Relaxed structures from a DFT study of Si(CH3)2(CHCH2) adsorbed on Al/Cu-terminated η2-CuAl(001) (axes b < c < a)

They can include metastable forms and reference structures, such as a clean host or a free molecule. Learned potentials proposed many of the starting structures, and made any amorphous part.

A slab (Al60C4Cu55H9Si), relaxed in rev-vdW-DF2 with the first 80 atoms held:
129
Lattice="11.861 0 0 -5.7262 10.3872 0 0 0 30" pbc="T T F"
Al 3.222 1.439 6
Cu 5.719 1.651 6.026
Al -0.295 3.516 6
Cu 2.202 3.728 6.026
Al 8.048 5.594 6
Cu -1.315 5.806 6.026
Al 4.531 7.671 6
Cu 7.028 7.883 6.026
Al 1.013 9.749 6
Cu 3.511 9.961 6.026
Al 8.217 1.863 6.053
Al 4.699 3.94 6.053
Al 1.182 6.018 6.053
Al -2.335 8.095 6.053
Al 6.008 10.173 6.053
Cu 1.074 1.818 7.314
Cu 9.417 3.895 7.314
Cu 5.9 5.973 7.314
Cu 2.382 8.05 7.314
Cu -1.135 10.128 7.314
Cu 10.333 1.429 7.399
Cu 6.815 3.507 7.399
Cu 3.298 5.584 7.399
Cu -0.219 7.662 7.399
Cu -3.737 9.739 7.399
Al 5.745 1.694 8.638
Al 2.228 3.772 8.638
Al -1.29 5.849 8.638
Al 7.054 7.926 8.638
Al 3.536 10.004 8.638
Al 2.954 0.985 8.86
Al -0.563 3.063 8.86
Al 7.78 5.14 8.86
Al 4.263 7.217 8.86
Al 0.745 9.295 8.86
Al 0.163 0.276 9.083
Al 8.507 2.353 9.083
Al 4.989 4.431 9.083
Al 1.472 6.508 9.083
Al -2.046 8.586 9.083
Cu 7.436 0.541 10.321
Cu 3.919 2.618 10.321
Cu 0.401 4.696 10.321
Cu -3.116 6.773 10.321
Cu 5.227 8.851 10.321
Cu 4.834 0.152 10.406
Cu 1.317 2.229 10.406
Cu -2.201 4.307 10.406
Cu 6.143 6.384 10.406
Cu 2.625 8.462 10.406
Al 9.552 0.107 11.668
Cu 0.189 0.319 11.694
Al 2.686 0.531 11.72
Al 6.035 2.185 11.668
Cu 8.532 2.397 11.694
Al -0.832 2.608 11.72
Al 2.517 4.262 11.668
Cu 5.015 4.474 11.694
Al 7.512 4.686 11.72
Al -1 6.34 11.668
Cu 1.497 6.551 11.694
Al 3.995 6.763 11.72
Al -4.518 8.417 11.668
Cu -2.02 8.629 11.694
Al 0.477 8.841 11.72
Cu 7.404 0.486 12.982
Cu 3.886 2.564 12.982
Cu 0.369 4.641 12.982
Cu -3.148 6.718 12.982
Cu 5.195 8.796 12.982
Cu 4.802 0.097 13.067
Cu 1.284 2.175 13.067
Cu -2.233 4.252 13.067
Cu 6.111 6.33 13.067
Cu 2.593 8.407 13.067
Al 0.214 0.362 14.305
Al 8.557 2.44 14.305
Al 5.04 4.517 14.305
Al 1.523 6.595 14.305
Al -1.995 8.672 14.305
Al 2.267 3.842 14.52
Al -1.248 5.917 14.531
Al 7.099 7.995 14.532
Al 3.613 10.086 14.493
Al 5.726 1.731 14.588
Al 2.94 1.049 14.744
Al 7.815 5.184 14.73
Al 4.296 7.265 14.749
Al -0.547 3.105 14.759
Al 0.806 9.319 14.784
Cu 7.645 0.944 16.016
Cu 6.768 3.36 16.009
Cu 10.194 1.303 16.109
Cu 3.209 5.443 16.055
Cu -0.304 7.52 16.068
Cu -3.806 9.597 16.078
Cu 4.189 3.057 16.181
Cu 0.637 5.114 16.17
Cu -2.843 7.22 16.194
Cu 5.483 9.288 16.18
Al 0.582 0.989 17.103
Al 5.408 5.116 17.107
Al 1.876 7.198 17.139
Al -1.549 9.387 17.097
Cu 3.083 1.156 17.241
Cu 7.85 5.278 17.202
Cu 4.339 7.368 17.248
Al 3.276 9.622 17.249
Cu -0.519 3.182 17.263
Al 1.991 3.377 17.294
Al -1.588 5.35 17.255
Al 6.817 7.526 17.295
Cu 0.873 9.44 17.322
Al 5.633 1.51 17.619
Al 8.747 2.838 17.587
C 6.584 1.661 19.408
C 7.865 2.511 19.384
Si 1.143 10.186 19.559
H 7.622 3.553 19.674
H 3.661 10.243 19.98
H 8.618 2.166 20.118
H 5.881 1.987 20.198
H -1.225 9.723 20.248
C 2.775 9.779 20.445
H 2.946 8.692 20.482
H -0.194 8.303 20.56
C -0.232 9.403 20.6
H 2.724 10.155 21.482
H -0.127 9.714 21.653

A slab (Al60C4Cu55H9Si), relaxed in rev-vdW-DF2 with the first 80 atoms held:
129
Lattice="11.861 0 0 -5.7262 10.3872 0 0 0 30" pbc="T T F"
Al 3.222 1.439 6
Cu 5.719 1.651 6.026
Al -0.295 3.516 6
Cu 2.202 3.728 6.026
Al 8.048 5.594 6
Cu -1.315 5.806 6.026
Al 4.531 7.671 6
Cu 7.028 7.883 6.026
Al 1.013 9.749 6
Cu 3.511 9.961 6.026
Al 8.217 1.863 6.053
Al 4.699 3.94 6.053
Al 1.182 6.018 6.053
Al -2.335 8.095 6.053
Al 6.008 10.173 6.053
Cu 1.074 1.818 7.314
Cu 9.417 3.895 7.314
Cu 5.9 5.973 7.314
Cu 2.382 8.05 7.314
Cu -1.135 10.128 7.314
Cu 10.333 1.429 7.399
Cu 6.815 3.507 7.399
Cu 3.298 5.584 7.399
Cu -0.219 7.662 7.399
Cu -3.737 9.739 7.399
Al 5.745 1.694 8.638
Al 2.228 3.772 8.638
Al -1.29 5.849 8.638
Al 7.054 7.926 8.638
Al 3.536 10.004 8.638
Al 2.954 0.985 8.86
Al -0.563 3.063 8.86
Al 7.78 5.14 8.86
Al 4.263 7.217 8.86
Al 0.745 9.295 8.86
Al 0.163 0.276 9.083
Al 8.507 2.353 9.083
Al 4.989 4.431 9.083
Al 1.472 6.508 9.083
Al -2.046 8.586 9.083
Cu 7.436 0.541 10.321
Cu 3.919 2.618 10.321
Cu 0.401 4.696 10.321
Cu -3.116 6.773 10.321
Cu 5.227 8.851 10.321
Cu 4.834 0.152 10.406
Cu 1.317 2.229 10.406
Cu -2.201 4.307 10.406
Cu 6.143 6.384 10.406
Cu 2.625 8.462 10.406
Al 9.552 0.107 11.668
Cu 0.189 0.319 11.694
Al 2.686 0.531 11.72
Al 6.035 2.185 11.668
Cu 8.532 2.397 11.694
Al -0.832 2.608 11.72
Al 2.517 4.262 11.668
Cu 5.015 4.474 11.694
Al 7.512 4.686 11.72
Al -1 6.34 11.668
Cu 1.497 6.551 11.694
Al 3.995 6.763 11.72
Al -4.518 8.417 11.668
Cu -2.02 8.629 11.694
Al 0.477 8.841 11.72
Cu 7.404 0.486 12.982
Cu 3.886 2.564 12.982
Cu 0.369 4.641 12.982
Cu -3.148 6.718 12.982
Cu 5.195 8.796 12.982
Cu 4.802 0.097 13.067
Cu 1.284 2.175 13.067
Cu -2.233 4.252 13.067
Cu 6.111 6.33 13.067
Cu 2.593 8.407 13.067
Al 0.214 0.362 14.305
Al 8.557 2.44 14.305
Al 5.04 4.517 14.305
Al 1.523 6.595 14.305
Al -1.995 8.672 14.305
Al 5.786 1.757 14.528
Al 2.267 3.834 14.529
Al -1.25 5.914 14.536
Al 7.091 7.947 14.59
Al 3.525 10.04 14.59
Al 2.976 1.032 14.745
Al -0.527 3.109 14.733
Al 7.838 5.15 14.731
Al 4.271 7.229 14.695
Al 0.732 9.356 14.742
Cu 10.294 1.288 16.001
Cu 5.451 9.246 16.001
Cu 6.728 3.364 16.059
Cu 3.204 5.431 16.069
Cu -0.292 7.524 16.07
Cu -3.859 9.637 16.051
Cu 7.718 0.965 16.181
Cu 4.166 3.049 16.177
Cu 0.666 5.136 16.18
Cu -2.868 7.218 16.172
Al 8.933 3.04 17.1
Al 5.436 5.194 17.094
Al 1.939 7.285 17.116
Al -1.64 9.295 17.1
Cu 3.007 1.112 17.246
Cu -0.489 3.197 17.219
Cu 7.873 5.296 17.22
Cu 4.361 7.39 17.153
Cu 0.865 9.462 17.24
Al 5.517 1.3 17.298
Al 1.934 3.281 17.256
Al -1.522 5.466 17.306
Al 6.875 7.651 17.518
Al 0.412 0.778 17.592
Al 3.454 9.759 17.603
C 10 0.029 19.335
C 11.539 0.089 19.357
H 9.57 1.044 19.45
Si 6.661 8.827 19.707
H -2.921 9.88 19.874
H 0.036 0.802 20.131
H 3.862 9.811 20.165
H 4.685 7.482 20.5
C -3.502 9.164 20.478
H -2.911 8.24 20.578
C 5.675 7.74 20.906
H 6.212 6.798 21.101
H -3.625 9.6 21.484
H 5.527 8.256 21.869

A slab (Al60C4Cu55H9Si), relaxed in rev-vdW-DF2 with the first 80 atoms held:
129
Lattice="11.861 0 0 -5.7262 10.3872 0 0 0 30" pbc="T T F"
Al 3.222 1.439 6
Cu 5.719 1.651 6.026
Al -0.295 3.516 6
Cu 2.202 3.728 6.026
Al 8.048 5.594 6
Cu -1.315 5.806 6.026
Al 4.531 7.671 6
Cu 7.028 7.883 6.026
Al 1.013 9.749 6
Cu 3.511 9.961 6.026
Al 8.217 1.863 6.053
Al 4.699 3.94 6.053
Al 1.182 6.018 6.053
Al -2.335 8.095 6.053
Al 6.008 10.173 6.053
Cu 1.074 1.818 7.314
Cu 9.417 3.895 7.314
Cu 5.9 5.973 7.314
Cu 2.382 8.05 7.314
Cu -1.135 10.128 7.314
Cu 10.333 1.429 7.399
Cu 6.815 3.507 7.399
Cu 3.298 5.584 7.399
Cu -0.219 7.662 7.399
Cu -3.737 9.739 7.399
Al 5.745 1.694 8.638
Al 2.228 3.772 8.638
Al -1.29 5.849 8.638
Al 7.054 7.926 8.638
Al 3.536 10.004 8.638
Al 2.954 0.985 8.86
Al -0.563 3.063 8.86
Al 7.78 5.14 8.86
Al 4.263 7.217 8.86
Al 0.745 9.295 8.86
Al 0.163 0.276 9.083
Al 8.507 2.353 9.083
Al 4.989 4.431 9.083
Al 1.472 6.508 9.083
Al -2.046 8.586 9.083
Cu 7.436 0.541 10.321
Cu 3.919 2.618 10.321
Cu 0.401 4.696 10.321
Cu -3.116 6.773 10.321
Cu 5.227 8.851 10.321
Cu 4.834 0.152 10.406
Cu 1.317 2.229 10.406
Cu -2.201 4.307 10.406
Cu 6.143 6.384 10.406
Cu 2.625 8.462 10.406
Al 9.552 0.107 11.668
Cu 0.189 0.319 11.694
Al 2.686 0.531 11.72
Al 6.035 2.185 11.668
Cu 8.532 2.397 11.694
Al -0.832 2.608 11.72
Al 2.517 4.262 11.668
Cu 5.015 4.474 11.694
Al 7.512 4.686 11.72
Al -1 6.34 11.668
Cu 1.497 6.551 11.694
Al 3.995 6.763 11.72
Al -4.518 8.417 11.668
Cu -2.02 8.629 11.694
Al 0.477 8.841 11.72
Cu 7.404 0.486 12.982
Cu 3.886 2.564 12.982
Cu 0.369 4.641 12.982
Cu -3.148 6.718 12.982
Cu 5.195 8.796 12.982
Cu 4.802 0.097 13.067
Cu 1.284 2.175 13.067
Cu -2.233 4.252 13.067
Cu 6.111 6.33 13.067
Cu 2.593 8.407 13.067
Al 0.214 0.362 14.305
Al 8.557 2.44 14.305
Al 5.04 4.517 14.305
Al 1.523 6.595 14.305
Al -1.995 8.672 14.305
Al 5.791 1.762 14.531
Al 2.304 3.854 14.493
Al 7.093 7.997 14.519
Al 3.578 10.072 14.531
Al -1.309 5.886 14.588
Al 2.987 1.033 14.749
Al 7.766 5.204 14.743
Al 0.78 9.339 14.73
Al -0.502 3.086 14.785
Al 4.28 7.26 14.759
Cu 0.61 5.098 16.016
Cu -0.267 7.515 16.009
Cu 10.248 1.288 16.068
Cu 6.746 3.365 16.077
Cu 3.159 5.457 16.109
Cu -3.826 9.598 16.055
Cu 7.71 0.988 16.194
Cu 4.174 3.055 16.18
Cu -2.847 7.212 16.18
Cu 5.463 9.269 16.17
Al 0.567 0.966 17.14
Al 9.003 3.155 17.096
Al 5.408 5.143 17.103
Al -1.627 9.271 17.107
Cu 3.031 1.135 17.248
Al 1.967 3.389 17.247
Cu 7.909 5.31 17.241
Cu 0.815 9.432 17.203
Al 5.508 1.294 17.295
Cu -0.437 3.208 17.323
Cu 4.306 7.336 17.263
Al 6.816 7.532 17.294
Al 3.237 9.505 17.255
Al -1.402 5.666 17.617
Al 1.711 6.991 17.588
C -0.455 5.817 19.408
C 0.831 6.66 19.385
Si -0.184 3.953 19.563
H 0.595 7.701 19.682
H 2.332 3.987 20.004
H 1.584 6.305 20.115
H 9.299 3.509 20.235
H -1.158 6.149 20.195
H 1.597 2.445 20.5
C 1.437 3.533 20.463
H 10.317 2.083 20.558
C -1.573 3.183 20.594
H 1.38 3.91 21.499
H -1.474 3.496 21.648

A slab (Al60C4Cu55H9Si), relaxed in rev-vdW-DF2 with the first 80 atoms held:
129
Lattice="11.861 0 0 -5.7262 10.3872 0 0 0 30" pbc="T T F"
Al 3.222 1.439 6
Cu 5.719 1.651 6.026
Al -0.295 3.516 6
Cu 2.202 3.728 6.026
Al 8.048 5.594 6
Cu -1.315 5.806 6.026
Al 4.531 7.671 6
Cu 7.028 7.883 6.026
Al 1.013 9.749 6
Cu 3.511 9.961 6.026
Al 8.217 1.863 6.053
Al 4.699 3.94 6.053
Al 1.182 6.018 6.053
Al -2.335 8.095 6.053
Al 6.008 10.173 6.053
Cu 1.074 1.818 7.314
Cu 9.417 3.895 7.314
Cu 5.9 5.973 7.314
Cu 2.382 8.05 7.314
Cu -1.135 10.128 7.314
Cu 10.333 1.429 7.399
Cu 6.815 3.507 7.399
Cu 3.298 5.584 7.399
Cu -0.219 7.662 7.399
Cu -3.737 9.739 7.399
Al 5.745 1.694 8.638
Al 2.228 3.772 8.638
Al -1.29 5.849 8.638
Al 7.054 7.926 8.638
Al 3.536 10.004 8.638
Al 2.954 0.985 8.86
Al -0.563 3.063 8.86
Al 7.78 5.14 8.86
Al 4.263 7.217 8.86
Al 0.745 9.295 8.86
Al 0.163 0.276 9.083
Al 8.507 2.353 9.083
Al 4.989 4.431 9.083
Al 1.472 6.508 9.083
Al -2.046 8.586 9.083
Cu 7.436 0.541 10.321
Cu 3.919 2.618 10.321
Cu 0.401 4.696 10.321
Cu -3.116 6.773 10.321
Cu 5.227 8.851 10.321
Cu 4.834 0.152 10.406
Cu 1.317 2.229 10.406
Cu -2.201 4.307 10.406
Cu 6.143 6.384 10.406
Cu 2.625 8.462 10.406
Al 9.552 0.107 11.668
Cu 0.189 0.319 11.694
Al 2.686 0.531 11.72
Al 6.035 2.185 11.668
Cu 8.532 2.397 11.694
Al -0.832 2.608 11.72
Al 2.517 4.262 11.668
Cu 5.015 4.474 11.694
Al 7.512 4.686 11.72
Al -1 6.34 11.668
Cu 1.497 6.551 11.694
Al 3.995 6.763 11.72
Al -4.518 8.417 11.668
Cu -2.02 8.629 11.694
Al 0.477 8.841 11.72
Cu 7.404 0.486 12.982
Cu 3.886 2.564 12.982
Cu 0.369 4.641 12.982
Cu -3.148 6.718 12.982
Cu 5.195 8.796 12.982
Cu 4.802 0.097 13.067
Cu 1.284 2.175 13.067
Cu -2.233 4.252 13.067
Cu 6.111 6.33 13.067
Cu 2.593 8.407 13.067
Al 0.214 0.362 14.305
Al 8.557 2.44 14.305
Al 5.04 4.517 14.305
Al 1.523 6.595 14.305
Al -1.995 8.672 14.305
Al 2.269 3.835 14.528
Al -1.251 5.912 14.529
Al 7.093 7.992 14.536
Al 5.733 1.73 14.59
Al 3.574 10.024 14.59
Al 2.941 1.046 14.742
Al -0.541 3.109 14.744
Al 7.816 5.186 14.733
Al 4.32 7.228 14.73
Al 0.754 9.306 14.695
Cu 7.659 0.936 16
Cu 6.777 3.365 16.001
Cu 10.211 1.327 16.05
Cu 3.211 5.441 16.059
Cu -0.313 7.508 16.069
Cu -3.809 9.601 16.07
Cu 4.201 3.042 16.182
Cu 0.649 5.126 16.177
Cu -2.852 7.213 16.18
Cu 5.476 9.295 16.172
Al 0.569 0.984 17.1
Al 5.416 5.117 17.1
Al 1.918 7.27 17.095
Al -1.579 9.362 17.116
Cu 3.074 1.152 17.24
Cu -0.51 3.189 17.245
Cu 7.855 5.274 17.219
Cu 4.356 7.372 17.219
Cu 0.844 9.467 17.153
Al 1.999 3.377 17.298
Al -1.583 5.358 17.255
Al 6.821 7.543 17.306
Al 3.357 9.727 17.515
Al 5.663 1.448 17.603
Al 8.756 2.855 17.591
C 6.483 2.104 19.335
C 8.023 2.164 19.356
H 6.054 3.12 19.451
Si 8.872 0.514 19.704
H -0.715 1.578 19.866
H 8.382 2.876 20.129
H 6.073 1.499 20.166
C 10.573 0.851 20.466
H 1.169 9.568 20.51
H 5.444 10.317 20.55
C 2.166 9.812 20.905
H 2.697 8.864 21.083
H 10.458 1.275 21.478
H 2.037 10.32 21.875
